{"formula": "wurtzite AlN", "sg": "P63mc", "case": "Y on Al's site next to interstitial N, charge 0, spin 1/2, about Cs symmetry, nucleus: N with 1 N at 1.34 Å, 2 Al at 1.79 to 1.91 Å and 1 Y at 2.29 Å, part of the defect and with the most spin, mean of 2 alike", "xc": "r2SCAN on HSE06 geometries", "remark": "in a test radical the isotropic part was over 25% off the all-electron value", "a_iso(¹⁴N) [MHz]": 21.9, "¹⁴N anisotropic hyperfine constant b (A∥ = a + 2b) [MHz]": 21.0}